First-principles data

According to PBE0-D3(BJ)//ωB97X-D3(BJ), the Sb(OH)⁻ + OH channel of dissociative attachment to Sb(OH)2 in the gas phase (remark: not checked against measurements) has a reaction threshold energy from thermochemistry at 0 K of 2.27 eV.
At the PBE0-D3(BJ)//ωB97X-D3(BJ) level, the gas-phase ion-pair formation e⁻ + SiMeF2 → SiMeF⁺ + F⁻ + e⁻ (remark: not checked against measurements) shows a reaction threshold energy from thermochemistry at 0 K of 10.63 eV.
At the PBE0-D3(BJ)//ωB97X-D3(BJ) level, the gas-phase ion-pair formation e⁻ + SiH3(NEtMe) → SiH3⁻ + NEtMe⁺ (rearranged) + e⁻ (remark: not checked against measurements) shows a reaction threshold energy from thermochemistry at 0 K of 7.53 eV.
At the r²SCAN-D4//ωB97X-D3(BJ) level, the gas-phase ion-pair formation e⁻ + InFCl2 → InFCl⁺ + Cl⁻ + e⁻ (remark: not checked against measurements) shows a reaction threshold energy from thermochemistry at 0 K of 8.62 eV.
At the PBE0-D3(BJ)//ωB97X-D3(BJ) level, the gas-phase dissociative electron attachment e⁻ + i-C3F7OCH3 → CH3OC(CF3)2⁻ + F (parent molecule: heptafluoroisopropyl methyl ether) (remark: not checked against measurements) shows a reaction threshold energy from thermochemistry at 0 K of 2.50 eV.
According to ωB97M-V//ωB97X-D3(BJ), dissociative electron attachment to gas-phase SiH2(OH)2 forming OH⁻ and SiH2(OH) (remark: not checked against measurements) has a reaction threshold energy from thermochemistry at 0 K of 3.92 eV.
At the ωB97M-V//ωB97X-D3(BJ) level, the gas-phase dissociative ionization e⁻ + CoHF2 → CoHF + F⁺ + 2 e⁻ (remark: not checked against measurements) shows a reaction threshold energy from thermochemistry at 0 K of 20.99 eV.
At the PBE0-D3(BJ)//ωB97X-D3(BJ) level, dissociative ionization of gas-phase CH2 by electron impact to give CH⁺ + H + 2e⁻ (remark: not checked against measurements) shows a reaction threshold energy from thermochemistry at 0 K of 15.49 eV.
According to r²SCAN-D4//ωB97X-D3(BJ), the polar dissociation of an isolated MoCl(OH) molecule to Mo(OH)⁺ and Cl⁻ by electron impact (remark: not checked against measurements) has a reaction threshold energy from thermochemistry at 0 K of 8.42 eV.
At the ωB97M-V//ωB97X-D3(BJ) level, the gas-phase dissociative ionization e⁻ + InMeI → InI + CH3⁺ + 2 e⁻ (remark: not checked against measurements) shows a reaction threshold energy from thermochemistry at 0 K of 10.43 eV.
At the B2GP-PLYP-D3(BJ)//ωB97X-D3(BJ) level, the gas-phase dissociative ionization e⁻ + Ti(SMe)4 → Ti(SMe)3⁺ + SMe + 2 e⁻ (remark: not checked against measurements) shows a reaction threshold energy from thermochemistry at 0 K of 9.94 eV.
At the CCSD(T)//ωB97X-D3(BJ) level, the gas-phase EI fragmentation pathway WH2F2 + e⁻ → WHF2 + H⁺ + 2e⁻ (remark: not checked against measurements; a ground state's spin is unsure) shows a reaction threshold energy from thermochemistry at 0 K of 16.54 eV.
According to r²SCAN-D4//ωB97X-D3(BJ), the RhCl⁻ + PF3 channel of dissociative attachment to RhCl(PF3) in the gas phase (remark: not checked against measurements; a ground state's spin is unsure) has a reaction threshold energy from thermochemistry at 0 K of 0.51 eV.
At the B2GP-PLYP-D3(BJ)//ωB97X-D3(BJ) level, the GeF(NH2)⁻ + NH2 channel of dissociative attachment to GeF(NH2)2 in the gas phase (remark: not checked against measurements) shows a reaction threshold energy from thermochemistry at 0 K of 1.27 eV.
At the B2GP-PLYP-D3(BJ)//ωB97X-D3(BJ) level, the gas-phase ion-pair formation e⁻ + iBu → C3H6⁺ + CH3⁻ + e⁻ (parent molecule: isobutyl radical) (remark: not checked against measurements) shows a reaction threshold energy from thermochemistry at 0 K of 10.41 eV.
According to PBE0-D3(BJ)//ωB97X-D3(BJ), the gas-phase dissociative ionization e⁻ + nPrCOOH → CH3CH2CHC(O)OH⁺ (rearranged) + H + 2 e⁻ (parent molecule: butyric acid) has a reaction threshold energy from thermochemistry at 0 K of 10.46 eV.
According to r²SCAN-D4//ωB97X-D3(BJ), the gas-phase dissociative ionization e⁻ + SiH3(OMe) → SiH2(OMe) + H⁺ + 2 e⁻ (remark: not checked against measurements) has a reaction threshold energy from thermochemistry at 0 K of 17.33 eV.
At the ωB97M-V//ωB97X-D3(BJ) level, the gas-phase dissociative ionization e⁻ + Ti(allyl)Cl3 → Ti(allyl)Cl2 + Cl⁺ + 2 e⁻ (remark: not checked against measurements) shows a reaction threshold energy from thermochemistry at 0 K of 16.32 eV.
At the B2GP-PLYP-D3(BJ)//ωB97X-D3(BJ) level, the gas-phase dissociative ionization e⁻ + tBuCl → CH3CClCH3 + CH3⁺ + 2 e⁻ (parent molecule: tert-butyl chloride) (remark: this method's mean absolute error is over its lab check's limit) shows a reaction threshold energy from thermochemistry at 0 K of 13.35 eV.
At the PBE0-D3(BJ)//ωB97X-D3(BJ) level, the gas-phase dissociative electron attachment e⁻ + SiMe2(OSiMe3)2 → (CH3)2SiOSi(CH3)2OSi(CH3)3 + CH3⁻ (parent molecule: octamethyltrisiloxane) (remark: not checked against measurements) shows a reaction threshold energy from thermochemistry at 0 K of 3.92 eV.
According to PBE0-D3(BJ)//ωB97X-D3(BJ), the gas-phase ion-pair formation e⁻ + Mo(CO)2(CNMe) → Mo(CO)(CNMe)⁻ + CO⁺ + e⁻ (CNMe: methyl isocyanide) (remark: not checked against measurements) has a reaction threshold energy from thermochemistry at 0 K of 15.55 eV.
According to B2GP-PLYP-D3(BJ)//ωB97X-D3(BJ), the gas-phase dissociative ionization e⁻ + SbOBr2 → SbBr2⁺ + O + 2 e⁻ (remark: not checked against measurements) has a reaction threshold energy from thermochemistry at 0 K of 10.84 eV.
According to ωB97M-V//ωB97X-D3(BJ), the ionizing electron–Ti(OH) collision yielding OH⁺ + Ti + 2e in the gas phase (remark: not checked against measurements; a ground state's spin is unsure) has a reaction threshold energy from thermochemistry at 0 K of 17.35 eV.
At the ωB97M-V//ωB97X-D3(BJ) level, dissociative electron attachment to gas-phase SbH2(SH) yielding H⁻ and SbH(SH) (remark: not checked against measurements) shows a reaction threshold energy from thermochemistry at 0 K of 1.88 eV.
At the PBE0-D3(BJ)//ωB97X-D3(BJ) level, the gas-phase dissociative electron attachment e⁻ + AlH2(SiMe3) → AlH(SiMe3) + H⁻ (remark: not checked against measurements) shows a reaction threshold energy from thermochemistry at 0 K of 2.68 eV.
At the r²SCAN-D4//ωB97X-D3(BJ) level, the gas-phase dissociative electron attachment e⁻ + Si(OEt)2 → Si(OEt) + OEt⁻ (remark: not checked against measurements) shows a reaction threshold energy from thermochemistry at 0 K of 2.99 eV.
At the PBE0-D3(BJ)//ωB97X-D3(BJ) level, the gas-phase EI fragmentation pathway SeF2 + e⁻ → SeF + F⁺ + 2e⁻ (remark: not checked against measurements) shows a reaction threshold energy from thermochemistry at 0 K of 20.90 eV.
According to PBE0-D3(BJ)//ωB97X-D3(BJ), the gas-phase dissociative electron attachment e⁻ + Ru(EtCp)Et → Ru(EtCp)⁻ + C2H5 (remark: not checked against measurements; a ground state's spin is unsure) has a reaction threshold energy from thermochemistry at 0 K of 2.58 eV.
At the PBE0-D3(BJ)//ωB97X-D3(BJ) level, the gas-phase dissociative electron attachment e⁻ + Ru(NH2)3 → Ru(NH2)2 + NH2⁻ (remark: not checked against measurements; a ground state's spin is unsure) shows a reaction threshold energy from thermochemistry at 0 K of 2.74 eV.
At the B2GP-PLYP-D3(BJ)//ωB97X-D3(BJ) level, the gas-phase dissociative electron attachment e⁻ + AlMe2(NMe2) → AlMe(NMe2)⁻ + CH3 (remark: not checked against measurements) shows a reaction threshold energy from thermochemistry at 0 K of 2.59 eV.
According to r²SCAN-D4//ωB97X-D3(BJ), the gas-phase dissociative electron attachment e⁻ + NiCpF → NiF + Cp⁻ (remark: not checked against measurements; an electronic state is unsure) has a reaction threshold energy from thermochemistry at 0 K of 2.22 eV.
According to ωB97M-V//ωB97X-D3(BJ), e + Si(OH)2 → OH + Si(OH)+ + 2e (dissociative ionization, gas phase) (remark: not checked against measurements) has a reaction threshold energy from thermochemistry at 0 K of 11.84 eV.